First-principles data

At the scalar-relativistic LDA level, a pair of neutral H and Zn atoms in vacuum (lowest electronic state obtained, classical binary collision, repulsive part of the potential only, energy in the centre-of-mass frame) (remark: not checked against measurements) shows a momentum-transfer cross section at 100 eV of 0.763 Å², a momentum-transfer cross section at 300 eV of 0.350 Å², a momentum-transfer cross section at 1000 eV of 0.128 Å² and a momentum-transfer cross section at 3000 eV of 0.0391 Å². According to scalar-relativistic CCSD(T), a pair of neutral In and Hf atoms in vacuum (lowest electronic state obtained, classical binary collision, repulsive part of the potential only, energy in the centre-of-mass frame) (remark: not checked against measurements; less sure, as one determinant describes the pair poorly) has a momentum-transfer cross section at 100 eV of 5.46 Å². At the scalar-relativistic ωB97M-V level, an isolated pair of neutral Ag and Ta atoms (lowest electronic state found, classical scattering by the repulsive part of the potential, by centre-of-mass energy) (remark: not checked against measurements) shows a momentum-transfer cross section at 100 eV of 5.07 Å², a momentum-transfer cross section at 300 eV of 3.34 Å², a momentum-transfer cross section at 1000 eV of 1.97 Å² and a momentum-transfer cross section at 3000 eV of 1.12 Å². At the scalar-relativistic CCSD(T) level, a pair of neutral O and Ga atoms in vacuum (lowest electronic state obtained, classical binary collision, repulsive part of the potential only, energy in the centre-of-mass frame) (remark: not checked against measurements; less sure, as one determinant describes the pair poorly) shows a momentum-transfer cross section at 3000 eV of 0.288 Å². At the scalar-relativistic LDA level, a pair of neutral Zn and Bi atoms in vacuum (lowest electronic state obtained, classical binary collision, repulsive part of the potential only, energy in the centre-of-mass frame) (remark: not checked against measurements) shows a momentum-transfer cross section at 100 eV of 4.78 Å², a momentum-transfer cross section at 300 eV of 3.12 Å², a momentum-transfer cross section at 1000 eV of 1.78 Å² and a momentum-transfer cross section at 3000 eV of 0.981 Å². According to scalar-relativistic CCSD(T), a pair of neutral Rh and Ir atoms in vacuum (lowest electronic state obtained, classical binary collision, repulsive part of the potential only, energy in the centre-of-mass frame) (remark: not checked against measurements) has a momentum-transfer cross section at 100 eV of 4.91 Å². According to scalar-relativistic ωB97M-V, a pair of neutral Cr and Ta atoms in vacuum (lowest electronic state obtained, classical binary collision, repulsive part of the potential only, energy in the centre-of-mass frame) (remark: not checked against measurements) has a momentum-transfer cross section at 100 eV of 3.79 Å², a momentum-transfer cross section at 300 eV of 2.54 Å², a momentum-transfer cross section at 1000 eV of 1.49 Å² and a momentum-transfer cross section at 3000 eV of 0.817 Å². According to scalar-relativistic MP2, an isolated Sc⁰–Sc⁰ atom pair (lowest electronic state obtained, classical binary collision, repulsive part of the potential only, energy in the centre-of-mass frame) (remark: not checked against measurements; far from CCSD(T), as second order isn't enough) has a momentum-transfer cross section at 100 eV of 3.35 Å², a momentum-transfer cross section at 300 eV of 1.93 Å², a momentum-transfer cross section at 1000 eV of 0.966 Å² and a momentum-transfer cross section at 3000 eV of 0.444 Å². At the scalar-relativistic PBE0 level, a pair of neutral Ar and W atoms in vacuum (lowest electronic state obtained, classical binary collision, repulsive part of the potential only, energy in the centre-of-mass frame) (remark: not checked against measurements) shows a momentum-transfer cross section at 100 eV of 4.30 Å², a momentum-transfer cross section at 300 eV of 2.63 Å², a momentum-transfer cross section at 1000 eV of 1.41 Å² and a momentum-transfer cross section at 3000 eV of 0.725 Å². According to scalar-relativistic MP2, a pair of neutral La and Os atoms in vacuum (lowest electronic state obtained, classical binary collision, repulsive part of the potential only, energy in the centre-of-mass frame) (remark: not checked against measurements; far from CCSD(T), as second order isn't enough) has a momentum-transfer cross section at 100 eV of 5.34 Å² and a momentum-transfer cross section at 300 eV of 3.70 Å². According to scalar-relativistic CCSD(T), a pair of neutral Na and Mg atoms in vacuum (lowest electronic state obtained, classical binary collision, repulsive part of the potential only, energy in the centre-of-mass frame) (remark: not checked against measurements) has a momentum-transfer cross section at 100 eV of 2.31 Å², a momentum-transfer cross section at 300 eV of 1.26 Å², a momentum-transfer cross section at 1000 eV of 0.499 Å² and a momentum-transfer cross section at 3000 eV of 0.199 Å². At the scalar-relativistic MP2 level, a pair of neutral Li and Ba atoms in vacuum (lowest electronic state obtained, classical binary collision, repulsive part of the potential only, energy in the centre-of-mass frame) (remark: not checked against measurements; less sure, as one determinant describes the pair poorly) shows a momentum-transfer cross section at 300 eV of 1.28 Å², a momentum-transfer cross section at 1000 eV of 0.532 Å² and a momentum-transfer cross section at 3000 eV of 0.210 Å². According to scalar-relativistic ωB97M-V, a pair of neutral Be and Ge atoms in vacuum (lowest electronic state obtained, classical binary collision, repulsive part of the potential only, energy in the centre-of-mass frame) (remark: not checked against measurements) has a momentum-transfer cross section at 100 eV of 1.92 Å², a momentum-transfer cross section at 300 eV of 1.00 Å², a momentum-transfer cross section at 1000 eV of 0.424 Å² and a momentum-transfer cross section at 3000 eV of 0.164 Å². According to scalar-relativistic PBE0, a pair of neutral V and Pd atoms in vacuum (lowest electronic state obtained, classical binary collision, repulsive part of the potential only, energy in the centre-of-mass frame) (remark: not checked against measurements) has a momentum-transfer cross section at 100 eV of 3.79 Å², a momentum-transfer cross section at 300 eV of 2.42 Å², a momentum-transfer cross section at 1000 eV of 1.37 Å² and a momentum-transfer cross section at 3000 eV of 0.712 Å². According to scalar-relativistic LDA, an isolated pair of neutral Y and W atoms (lowest electronic state found, classical scattering by the repulsive part of the potential, by centre-of-mass energy) (remark: not checked against measurements) has a momentum-transfer cross section at 100 eV of 4.82 Å², a momentum-transfer cross section at 300 eV of 3.21 Å², a momentum-transfer cross section at 1000 eV of 1.86 Å² and a momentum-transfer cross section at 3000 eV of 1.03 Å². At the scalar-relativistic MP2 level, a pair of neutral Be and Pb atoms in vacuum (lowest electronic state obtained, classical binary collision, repulsive part of the potential only, energy in the centre-of-mass frame) (remark: not checked against measurements) shows a momentum-transfer cross section at 100 eV of 2.76 Å², a momentum-transfer cross section at 300 eV of 1.54 Å² and a momentum-transfer cross section at 1000 eV of 0.700 Å². At the scalar-relativistic ωB97M-V level, a pair of neutral S and Ir atoms in vacuum (lowest electronic state obtained, classical binary collision, repulsive part of the potential only, energy in the centre-of-mass frame) (remark: not checked against measurements) shows a momentum-transfer cross section at 100 eV of 3.94 Å², a momentum-transfer cross section at 300 eV of 2.54 Å², a momentum-transfer cross section at 1000 eV of 1.37 Å² and a momentum-transfer cross section at 3000 eV of 0.704 Å². According to scalar-relativistic r2SCAN, a pair of neutral Ag and Re atoms in vacuum (lowest electronic state obtained, classical binary collision, repulsive part of the potential only, energy in the centre-of-mass frame) (remark: not checked against measurements) has a momentum-transfer cross section at 100 eV of 5.18 Å², a momentum-transfer cross section at 300 eV of 3.40 Å², a momentum-transfer cross section at 1000 eV of 2.01 Å² and a momentum-transfer cross section at 3000 eV of 1.14 Å². At the scalar-relativistic PBE0 level, a pair of neutral Cd and Sb atoms in vacuum (lowest electronic state obtained, classical binary collision, repulsive part of the potential only, energy in the centre-of-mass frame) (remark: not checked against measurements) shows a momentum-transfer cross section at 100 eV of 5.44 Å², a momentum-transfer cross section at 300 eV of 3.58 Å², a momentum-transfer cross section at 1000 eV of 2.02 Å² and a momentum-transfer cross section at 3000 eV of 1.10 Å². According to scalar-relativistic CCSD(T), an isolated pair of neutral Ge and Re atoms (lowest electronic state found, classical scattering by the repulsive part of the potential, by centre-of-mass energy) (remark: not checked against measurements; less sure, as one determinant describes the pair poorly) has a momentum-transfer cross section at 100 eV of 4.62 Å². According to scalar-relativistic MP2, an isolated pair of neutral Fe and Ta atoms (lowest electronic state found, classical scattering by the repulsive part of the potential, by centre-of-mass energy) (remark: not checked against measurements; less sure, as one determinant describes the pair poorly; far from CCSD(T), as second order isn't enough) has a momentum-transfer cross section at 100 eV of 3.74 Å² and a momentum-transfer cross section at 300 eV of 2.55 Å². At the scalar-relativistic PBE0 level, a pair of neutral F and Pb atoms in vacuum (lowest electronic state obtained, classical binary collision, repulsive part of the potential only, energy in the centre-of-mass frame) (remark: not checked against measurements) shows a momentum-transfer cross section at 100 eV of 3.51 Å², a momentum-transfer cross section at 300 eV of 2.14 Å², a momentum-transfer cross section at 1000 eV of 1.10 Å² and a momentum-transfer cross section at 3000 eV of 0.535 Å². At the scalar-relativistic Hartree-Fock level, a pair of neutral Na and Lu atoms in vacuum (lowest electronic state obtained, classical binary collision, repulsive part of the potential only, energy in the centre-of-mass frame) (remark: not checked against measurements) shows a momentum-transfer cross section at 100 eV of 3.63 Å², a momentum-transfer cross section at 300 eV of 2.06 Å², a momentum-transfer cross section at 1000 eV of 1.06 Å² and a momentum-transfer cross section at 3000 eV of 0.530 Å². According to scalar-relativistic ωB97M-V, a pair of neutral Cl and Zr atoms in vacuum (lowest electronic state obtained, classical binary collision, repulsive part of the potential only, energy in the centre-of-mass frame) (remark: not checked against measurements) has a momentum-transfer cross section at 100 eV of 4.08 Å², a momentum-transfer cross section at 300 eV of 2.45 Å², a momentum-transfer cross section at 1000 eV of 1.20 Å² and a momentum-transfer cross section at 3000 eV of 0.574 Å². At the scalar-relativistic ωB97M-V level, a pair of neutral Cu and Hg atoms in vacuum (lowest electronic state obtained, classical binary collision, repulsive part of the potential only, energy in the centre-of-mass frame) (remark: not checked against measurements) shows a momentum-transfer cross section at 100 eV of 4.70 Å², a momentum-transfer cross section at 300 eV of 3.00 Å², a momentum-transfer cross section at 1000 eV of 1.68 Å² and a momentum-transfer cross section at 3000 eV of 0.941 Å². At the scalar-relativistic PBE0 level, a pair of neutral Ca and Xe atoms in vacuum (lowest electronic state obtained, classical binary collision, repulsive part of the potential only, energy in the centre-of-mass frame) (remark: not checked against measurements) shows a momentum-transfer cross section at 100 eV of 5.30 Å², a momentum-transfer cross section at 300 eV of 3.04 Å², a momentum-transfer cross section at 1000 eV of 1.48 Å² and a momentum-transfer cross section at 3000 eV of 0.733 Å². According to scalar-relativistic Hartree-Fock, an isolated pair of neutral H and Re atoms (lowest electronic state found, classical scattering by the repulsive part of the potential, by centre-of-mass energy) (remark: not checked against measurements) has a momentum-transfer cross section at 100 eV of 1.20 Å², a momentum-transfer cross section at 300 eV of 0.589 Å², a momentum-transfer cross section at 1000 eV of 0.227 Å² and a momentum-transfer cross section at 3000 eV of 0.0841 Å². According to scalar-relativistic PBE0, a pair of neutral H and Pt atoms in vacuum (lowest electronic state obtained, classical binary collision, repulsive part of the potential only, energy in the centre-of-mass frame) (remark: not checked against measurements) has a momentum-transfer cross section at 100 eV of 1.16 Å², a momentum-transfer cross section at 300 eV of 0.593 Å², a momentum-transfer cross section at 1000 eV of 0.233 Å² and a momentum-transfer cross section at 3000 eV of 0.0860 Å². According to scalar-relativistic CCSD(T), a pair of neutral Cr and In atoms in vacuum (lowest electronic state obtained, classical binary collision, repulsive part of the potential only, energy in the centre-of-mass frame) (remark: not checked against measurements; less sure, as one determinant describes the pair poorly) has a momentum-transfer cross section at 100 eV of 4.50 Å², a momentum-transfer cross section at 300 eV of 2.69 Å², a momentum-transfer cross section at 1000 eV of 1.42 Å² and a momentum-transfer cross section at 3000 eV of 0.751 Å². According to scalar-relativistic ωB97M-V, a pair of neutral Ni and Br atoms in vacuum (lowest electronic state obtained, classical binary collision, repulsive part of the potential only, energy in the centre-of-mass frame) (remark: not checked against measurements) has a momentum-transfer cross section at 100 eV of 3.64 Å², a momentum-transfer cross section at 300 eV of 2.33 Å², a momentum-transfer cross section at 1000 eV of 1.30 Å² and a momentum-transfer cross section at 3000 eV of 0.662 Å². According to scalar-relativistic r2SCAN, a pair of neutral W and Ir atoms in vacuum (lowest electronic state obtained, classical binary collision, repulsive part of the potential only, energy in the centre-of-mass frame) (remark: not checked against measurements) has a momentum-transfer cross section at 100 eV of 5.11 Å², a momentum-transfer cross section at 300 eV of 3.54 Å², a momentum-transfer cross section at 1000 eV of 2.17 Å² and a momentum-transfer cross section at 3000 eV of 1.29 Å². At the scalar-relativistic r2SCAN level, a pair of neutral Al and Ba atoms in vacuum (lowest electronic state obtained, classical binary collision, repulsive part of the potential only, energy in the centre-of-mass frame) (remark: not checked against measurements) shows a momentum-transfer cross section at 100 eV of 4.60 Å², a momentum-transfer cross section at 300 eV of 2.52 Å², a momentum-transfer cross section at 1000 eV of 1.24 Å² and a momentum-transfer cross section at 3000 eV of 0.584 Å².